formula & system & functional & remark & result \\
\hline
decomposition of surface-bound BHI to surface-bound BI and hydrogen adatom on Mo(321) & - & optB88-vdW//rev-vdW-DF2 & the same calculation in rev-vdW-DF2 missed its lab check; a lower path, on which other bonds change too, may exist; further bonds break past the saddle & transition-state energy relative to the adsorbed reactant 0.76 eV \\
decomposition of surface-bound CH$_2$NC(CH$_3$)NC to surface-bound CHNC(CH$_3$)NC and hydrogen adatom on Ru(10$\bar{1}$5) & - & RPBE//rev-vdW-DF2 & - & transition-state energy relative to the adsorbed reactant 0.50 eV \\
the reaction CH3C(C)(CH2)NH2* → CH3C(CH2)NH2* + C* on Co(0001) & - & rev-vdW-DF2 & this method missed its lab check & transition-state energy relative to the adsorbed reactant 0.58 eV \\
the reaction Ir(acac)* → Ir* + acac* on Ir(211) & acac: acetylacetonate & RPBE//rev-vdW-DF2 & the saddle is mainly another motion than the bond's breaking & transition-state energy relative to the adsorbed reactant 0.55 eV \\
NH$_3$* dissociation into NH$_2$* + H* on the Rh(111) surface at an acac coverage of 1.3 nm⁻² & 1.57 nm² cell, acac: acetylacetonate & rev-vdW-DF2 & this method missed its lab check on clean surfaces' barriers & transition-state energy relative to the adsorbed reactant 1.42 eV; reverse activation barrier from the separately adsorbed products 1.15 eV \\
H loss from CH$_3$O* to give HCHO* and H* on the Si-terminated (10$\bar{1}$1) facet of hexagonal-phase MoSi$_2$ & - & optB88-vdW//rev-vdW-DF2 & the same calculation in rev-vdW-DF2 missed its lab check; the surface itself rearranges & transition-state energy relative to the adsorbed reactant 1.63 eV \\
elementary step Al(N(CH$_3$)$_2$)(CH$_3$)* → Al(CH$_3$)* + N(CH$_3$)$_2$* over γ-TiAl(110) with Al termination & - & RPBE//rev-vdW-DF2 & - & transition-state energy relative to the adsorbed reactant 0.65 eV \\
reaction Ir(acac)3* → Ir(CH3C(O)CHC(CH2)O)(acac)2* + H* on Al/Ir-terminated IrAl(110) & acac: acetylacetonate & RPBE//rev-vdW-DF2 & the reactant is unbound in this method, so this means little & transition-state energy relative to the adsorbed reactant 0.40 eV \\
the reaction Ti(C6H6)2* → Ti(cyclo[CCHCHCHCHCH])(C6H6)* + H* on Si-terminated C49-TiSi2(021) (axes a < c < b) & - & rev-vdW-DF2 & this method missed its lab check & transition-state energy relative to the adsorbed reactant 0.46 eV; transition-state level on the energy profile, with the gas-phase reactant as zero -0.43 eV \\
SiCH₃(ads) → CH₃(ads) + Si(ads) on Si-terminated CoSi₂(111) & - & r²SCAN+rVV10//rev-vdW-DF2 & the same calculation in rev-vdW-DF2 missed its lab check & transition-state energy relative to the adsorbed reactant 1.85 eV \\
splitting of CHCHCCO* into co-products C$_2$H$_2$* and CCO* on the (111) face of copper & - & optB88-vdW//rev-vdW-DF2 & the same calculation in rev-vdW-DF2 missed its lab check & transition-state energy relative to the adsorbed reactant 1.27 eV \\
elementary step CH$_3$C(CH$_3$)NC* → CH$_3$C(CH$_2$)NC* + H* at the Ni/Si-terminated (111) surface of NiSi & - & optB88-vdW//rev-vdW-DF2 & the same calculation in rev-vdW-DF2 missed its lab check & transition-state energy relative to the adsorbed reactant 1.46 eV \\
the reaction Ru(C2H4)F4* → RuF4* + C2H4* on Al-terminated RuAl(100) & - & r²SCAN+rVV10//rev-vdW-DF2 & the same calculation in rev-vdW-DF2 missed its lab check; only an estimate, as no saddle converged & transition-state energy relative to the adsorbed reactant 1.19 eV \\
AlH(CH$_3$)$_2$I* → Al(CH$_3$)$_2$I* + H* on the Al-terminated Al$_3$Ti(110) surface & - & optB88-vdW//rev-vdW-DF2 & the same calculation in rev-vdW-DF2 missed its lab check; a bond is so stretched that an adsorbate may be little more than its pieces & transition-state energy relative to the adsorbed reactant 0.20 eV \\